Compound  Space group  Functional  Result
Cd3ZnTe4  P-43m  r2SCAN+SOC  valence split off energy 0.84 eV; valence spin splitting 0.00 meV; conduction spin splitting 0.00 meV
MgHg₂Se₂S  Cmc2₁  r2SCAN+SOC  valence split off energy 0.20 eV; valence spin splitting 0.00 meV; valence spin splitting coefficient α 0.17 eV Å; conduction spin splitting 0.00 meV; conduction spin splitting coefficient α 0.09 eV Å
WSI  F4̄3m  r2SCAN+SOC  valence split off energy 0.27 eV; valence spin splitting 0.00 meV; conduction spin splitting 0.00 meV; conduction spin splitting coefficient α 0.07 eV Å
Tl₄BiPa₃O₁₂  Im3̄m  r2SCAN+SOC  valence split off energy 0.032 eV; valence spin splitting 0.00 meV; valence spin splitting coefficient α 0.00 eV Å; conduction spin splitting 0.00 meV; conduction spin splitting coefficient α 0.00 eV Å
Zn₂Si₂As₃P  C2  r2SCAN+SOC  valence split off energy 0.23 eV; valence spin splitting 4 meV; valence spin splitting coefficient α 0.22 eV Å; conduction spin splitting 0.00 meV
FrPaO3  Pm-3m  r2SCAN+SOC  valence split off energy 1.64 eV; valence spin splitting 0.00 meV; valence spin splitting coefficient α 0.00 eV Å; conduction spin splitting 0.00 meV; conduction spin splitting coefficient α 0.00 eV Å
Ba₃AsN  C2/m  r2SCAN+SOC  valence split off energy 0.23 eV; valence spin splitting 0.00 meV; valence spin splitting coefficient α 0.00 eV Å; conduction spin splitting 0.00 meV; conduction spin splitting coefficient α 0.00 eV Å
BaAgTeCl  P4/nmm  r2SCAN+SOC  valence split off energy 0.59 eV; valence spin splitting 0.00 meV; valence spin splitting coefficient α 0.00 eV Å; conduction spin splitting 0.00 meV; conduction spin splitting coefficient α 0.00 eV Å
Ga₂SiS  I4̄2d  r2SCAN+SOC  valence split off energy 0.056 eV; valence spin splitting 16 meV; valence spin splitting coefficient α 0.24 eV Å; conduction spin splitting 15 meV
ZnSe  R3m  r2SCAN+SOC  valence split off energy 0.37 eV; valence spin splitting 0.00 meV; conduction spin splitting 0.00 meV
K₃LaY₂Se₆  C2/m  r2SCAN+SOC  valence split off energy 0.39 eV; valence spin splitting 0.00 meV; valence spin splitting coefficient α 0.00 eV Å; conduction spin splitting 0.00 meV; conduction spin splitting coefficient α 0.00 eV Å
RbLaSe₂  R3̄m  r2SCAN+SOC  valence split off energy 0.37 eV; valence spin splitting 0.00 meV; valence spin splitting coefficient α 0.00 eV Å; conduction spin splitting 0.00 meV; conduction spin splitting coefficient α 0.00 eV Å
SrCaHfSnO₆  F4̄3m  r2SCAN+SOC  valence split off energy 0.018 eV; valence spin splitting 0.00 meV; conduction spin splitting 0.00 meV
ZnBeTe₂  R3m  r2SCAN+SOC  valence split off energy 0.86 eV; valence spin splitting 0.00 meV; conduction spin splitting 0.00 meV; conduction spin splitting coefficient α 0.13 eV Å
Li2HgSnSe4  I-42m  r2SCAN+SOC  valence split off energy 0.36 eV; valence spin splitting 6 meV; valence spin splitting coefficient α 0.26 eV Å; conduction spin splitting 0.00 meV
Ag6TaVS8  P-4m2  r2SCAN+SOC  valence split off energy 0.073 eV; valence spin splitting 0.00 meV; conduction spin splitting 0.00 meV
NaCd₂GaTe₄  I4̄2m  r2SCAN+SOC  valence split off energy 0.84 eV; valence spin splitting 4 meV; valence spin splitting coefficient α 0.22 eV Å; conduction spin splitting 0.00 meV
chalcopyrite BeSnAs2  I-42d  r2SCAN+SOC  valence split off energy 0.33 eV; valence spin splitting 1 meV; valence spin splitting coefficient α 0.11 eV Å; conduction spin splitting 1 meV
Mg₆Sn₂Ge  Immm  r2SCAN+SOC  valence split off energy 0.39 eV; valence spin splitting 0.00 meV; valence spin splitting coefficient α 0.00 eV Å; conduction spin splitting 0.00 meV; conduction spin splitting coefficient α 0.00 eV Å
CsRb₂IrH₆  Fm3̄m  r2SCAN+SOC  valence split off energy 0.61 eV; valence spin splitting 0.00 meV; valence spin splitting coefficient α 0.00 eV Å; conduction spin splitting 0.00 meV; conduction spin splitting coefficient α 0.00 eV Å
double perovskite Ba2YSbO6  Fm-3m  r2SCAN+SOC  valence split off energy 0.018 eV; valence spin splitting 0.00 meV; valence spin splitting coefficient α 0.00 eV Å; conduction spin splitting 0.00 meV; conduction spin splitting coefficient α 0.00 eV Å
TlCu₃Co₄O₁₂  Im3̄  r2SCAN+SOC  valence split off energy 0.042 eV; valence spin splitting 0.00 meV; valence spin splitting coefficient α 0.00 eV Å; conduction spin splitting 0.00 meV; conduction spin splitting coefficient α 0.00 eV Å
LiSrSb  Pnma  r2SCAN+SOC  valence split off energy 0.62 eV; valence spin splitting 0.00 meV; valence spin splitting coefficient α 0.00 eV Å; conduction spin splitting 0.00 meV; conduction spin splitting coefficient α 0.00 eV Å
CaSiF₆  Fm3̄m  r2SCAN+SOC  valence split off energy 0.034 eV; valence spin splitting 0.00 meV; valence spin splitting coefficient α 0.00 eV Å; conduction spin splitting 0.00 meV; conduction spin splitting coefficient α 0.00 eV Å